CHCC(ads) on RuAl(100) with Al termination
functional: rev-vdW-DF2
q_ads (Bader): -2.31 e
ΔΦ (after minus before adsorption) at one adsorbate per 1.07 nm²: 0.57 eV
highest harmonic vibrational frequency of the adsorbate: 3021 cm⁻¹

SiF3 adsorbed on the Ru (0001) facet
functional: rev-vdW-DF2
q_ads (Bader): -0.19 e
ΔΦ (after minus before adsorption) at one adsorbate per 1.02 nm²: 0.46 eV
highest harmonic vibrational frequency of the adsorbate: 866 cm⁻¹

HfCp(NMe2)3 adsorbed on Si(110), with one H on each top Si atom, coverage 0.80 per nm², intact
functional: r²SCAN+rVV10
adsorbate net charge from Bader analysis: 0.00 e
E_vac(after adsorption) − E_vac(before adsorption): -0.15 eV

atomic H adsorbed on dried amorphous SiO2, with strained, exposed Si and 1.4 free OH per nm², surface coverage 0.69 /nm²
functional: r²SCAN+rVV10
remark: one small patch, and a learned potential made the glass; the surface is metastable, as it has a lower form; a bond of the surface opens
adsorbate net charge from Bader analysis: 0.62 e
E_vac(after adsorption) − E_vac(before adsorption): -0.18 eV
absolute value of the Hirshfeld magnetic moment on the adsorbate: 0.00 Bohr magnetons

SiH2SiH2–TiSi2(131) adsorption system (Strukturbericht C54 substrate, Si/Ti termination, Miller indices in the a < b < c setting)
functional: rev-vdW-DF2
remark: some starts fell apart, so it may be short-lived
q_ads (Bader): -0.50 e
ΔΦ (after minus before adsorption) at one adsorbate per 1.11 nm²: 0.04 eV
highest harmonic vibrational frequency of the adsorbate: 2124 cm⁻¹

Ni(CO) adsorbed on Si-terminated NiSi2(111)
functional: rev-vdW-DF2
q_ads (Bader): -0.18 e
ΔΦ (after minus before adsorption) at one adsorbate per 1.15 nm²: 0.09 eV
highest harmonic vibrational frequency of the adsorbate: 2031 cm⁻¹

CF3 adsorbed on the Cu (111) facet
functional: rev-vdW-DF2
q_ads (Bader): -0.47 e
ΔΦ (after minus before adsorption) at one adsorbate per 0.9 nm²: 0.60 eV
highest harmonic vibrational frequency of the adsorbate: 980 cm⁻¹

Zr(NMe2)4 adsorbed on bare monoclinic ZrO2(-111), molecular adsorption, coverage 0.75 nm⁻²
functional: r²SCAN+rVV10
remark: at best metastable, as a reacted form is lower in r2SCAN+rVV10
adsorbate net charge from Bader analysis: 0.10 e
E_vac(after adsorption) − E_vac(before adsorption): -0.55 eV

Al/Ni-terminated NiAl(110) with adsorbed CCC
functional: rev-vdW-DF2
q_ads (Bader): -2.19 e
ΔΦ (after minus before adsorption) at one adsorbate per 0.94 nm²: 0.05 eV
highest harmonic vibrational frequency of the adsorbate: 1640 cm⁻¹

SiICH2CHCH2 adsorbed on Ni/Si-terminated NiSi(010) (axes b < a < c)
functional: rev-vdW-DF2
q_ads (Bader): -1.12 e
ΔΦ (after minus before adsorption) at one adsorbate per 1.16 nm²: -0.46 eV
highest harmonic vibrational frequency of the adsorbate: 2997 cm⁻¹

HexSH adsorbed on Mo(110), with half a layer of O in threefold hollows (2×1), molecular adsorption, coverage 0.89 nm⁻²
functional: r²SCAN+rVV10
remark: at best metastable, as a reacted form is lower in r2SCAN+rVV10
adsorbate net charge from Bader analysis: 0.03 e
work function change upon adsorption: -1.20 eV

Ti(cyclo[CCHCHCHCH])(CH3)2Cp adsorbed on Si-terminated TiSi(210) (axes b < c < a)
functional: rev-vdW-DF2
q_ads (Bader): -1.01 e
ΔΦ (after minus before adsorption) at one adsorbate per 1.95 nm²: -0.54 eV
highest harmonic vibrational frequency of the adsorbate: 3160 cm⁻¹

NH2 on NH/Rh(111) at a precoverage of 4.0 NH/nm², supercell area of 1.01 nm²
functional: rev-vdW-DF2
q_ads (Bader): -0.25 e
adsorption-induced work function change: -0.35 eV
highest harmonic vibrational frequency of the adsorbate: 3433 cm⁻¹

HfCl4 adsorbed on hydroxylated MgO(111), with 13.1 bridging OH per nm², molecular adsorption, coverage 1.09 nm⁻²
functional: r²SCAN+rVV10
adsorbate net charge from Bader analysis: -0.15 e
E_vac(after adsorption) − E_vac(before adsorption): 3.97 eV

PH3 on GaN(0001) where each top Ga atom carries either OH (three in four) or H2O (one in four), molecular adsorption, coverage 0.95 nm⁻²
functional: r²SCAN+rVV10
remark: the slab has an unscreened polarization field; the surface is metastable, as it has a lower form
adsorbate net charge from Bader analysis: 0.04 e
E_vac(after adsorption) − E_vac(before adsorption): -0.17 eV

Hf(OtBu)4 adsorbed on amorphous HfO2 with 6.7 OH per nm², molecular adsorption, coverage 0.42 nm⁻²
functional: r²SCAN+rVV10
remark: one small patch, and a learned potential made the glass
adsorbate net charge from Bader analysis: 0.01 e
E_vac(after adsorption) − E_vac(before adsorption): -0.29 eV

NH3 adsorbed on Ge(100)-(2×1) with one OH and one H per dimer, all OH on the same side of the row, molecular adsorption, coverage 0.78 nm⁻²
functional: r²SCAN+rVV10
adsorbate net charge from Bader analysis: 0.05 e
E_vac(after adsorption) − E_vac(before adsorption): -0.10 eV

Co/Si-terminated CoSi(100) with adsorbed CH3CHCHC
functional: rev-vdW-DF2
q_ads (Bader): -1.55 e
ΔΦ (after minus before adsorption) at one adsorbate per 1.17 nm²: -0.35 eV
highest harmonic vibrational frequency of the adsorbate: 3031 cm⁻¹

Zr(CH3)2 adsorbed on Si-terminated ZrSi2(021) (axes c < a < b)
functional: rev-vdW-DF2
q_ads (Bader): 0.57 e
ΔΦ (after minus before adsorption) at one adsorbate per 0.92 nm²: -0.44 eV
highest harmonic vibrational frequency of the adsorbate: 3016 cm⁻¹

adsorbed NH2 on bare Ti(0001), molecular adsorption, coverage 0.84 nm⁻²
functional: r²SCAN+rVV10
remark: the slab's magnetism is unchecked; the slab's magnetism is probably much exaggerated; at best metastable, as a reacted form is lower in r2SCAN+rVV10; some Bader basins are ill defined
adsorbate net charge from Bader analysis: -0.73 e

HfCl4 adsorbate on an a-Si2N2O slab (areal densities in nm⁻²: NH2 = 1.7, OH = 3.4, NH = 3.4), molecular adsorption, coverage 0.85 nm⁻²
functional: r²SCAN+rVV10
remark: one small patch, and a learned potential made the glass; the surface is metastable, as it has a lower form
adsorbate net charge from Bader analysis: -0.12 e
E_vac(after adsorption) − E_vac(before adsorption): 1.21 eV

cyclo[CH(SiCl)CHCHCHCH] adsorbate on PtSi(011) with Si termination (axes b < a < c)
functional: rev-vdW-DF2
q_ads (Bader): -0.78 e
ΔΦ (after minus before adsorption) at one adsorbate per 1.58 nm²: -0.33 eV
highest harmonic vibrational frequency of the adsorbate: 3099 cm⁻¹

SiMe3(NMe2) adsorbed on W(110), with half a layer of O in threefold hollows (2×1), molecular adsorption, coverage 0.88 nm⁻²
functional: r²SCAN+rVV10
adsorbate net charge from Bader analysis: 0.07 e
work function change upon adsorption: -0.65 eV

CH3CH2C(O)CHCCC adsorbed on Ir(211)
functional: rev-vdW-DF2
q_ads (Bader): -0.83 e
ΔΦ (after minus before adsorption) at one adsorbate per 1.09 nm²: -0.80 eV
highest harmonic vibrational frequency of the adsorbate: 3058 cm⁻¹

Cu(iPr-amd) adsorbed on Al-terminated θ-CuAl2(001) precovered with 15.9 Al per nm², 1.83 nm² cell, iPr-amd: N,N'-diisopropylacetamidinate
functional: rev-vdW-DF2
q_ads (Bader): -1.72 e
adsorption-induced work function change: -0.76 eV
highest harmonic vibrational frequency of the adsorbate: 3077 cm⁻¹

MoCl2 adsorbed on Si-terminated Mo3Si(110)
functional: rev-vdW-DF2
q_ads (Bader): -0.50 e
ΔΦ (after minus before adsorption) at one adsorbate per 1.35 nm²: 0.23 eV
highest harmonic vibrational frequency of the adsorbate: 306 cm⁻¹

Ru(EtCp)2 adsorbed on bare monoclinic WO3(001), molecular adsorption, coverage 0.92 nm⁻²
functional: r²SCAN+rVV10
remark: the gap nearly closes, so it's sensitive to the cell and method
adsorbate net charge from Bader analysis: 0.38 e
E_vac(after adsorption) − E_vac(before adsorption): -1.46 eV
absolute value of the Hirshfeld magnetic moment on the adsorbate: 0.34 Bohr magnetons

CH(ads) on Mo5Si3(110) with Si termination
functional: rev-vdW-DF2
q_ads (Bader): -1.18 e
ΔΦ (after minus before adsorption) at one adsorbate per 1.01 nm²: -0.09 eV
highest harmonic vibrational frequency of the adsorbate: 3017 cm⁻¹

N(CH3)2 bound to the silicon-terminated (10-11) face of hexagonal-phase MoSi2
functional: rev-vdW-DF2
q_ads (Bader): -0.76 e
ΔΦ (after minus before adsorption) at one adsorbate per 1.07 nm²: -0.93 eV
highest harmonic vibrational frequency of the adsorbate: 3036 cm⁻¹

aniline adsorbed on chlorinated rutile TiO2(110), with 2.6 terminal Cl and 2.6 bridging Cl per nm², molecular adsorption, coverage 0.87 nm⁻²
functional: r²SCAN+rVV10
adsorbate net charge from Bader analysis: 0.14 e
E_vac(after adsorption) − E_vac(before adsorption): -0.57 eV

CCHCHCHC(ads) on Al3Ti(110) with Al termination
functional: rev-vdW-DF2
q_ads (Bader): -3.92 e
ΔΦ (after minus before adsorption) at one adsorbate per 1.4 nm²: -0.26 eV
highest harmonic vibrational frequency of the adsorbate: 3073 cm⁻¹

F2 on fluorinated α-Al2O3(0001), bridging F density 15.3 × 10¹⁴ cm⁻², molecular adsorption, coverage 0.73 nm⁻²
functional: r²SCAN+rVV10
adsorbate net charge from Bader analysis: 0.00 e
E_vac(after adsorption) − E_vac(before adsorption): 0.00 eV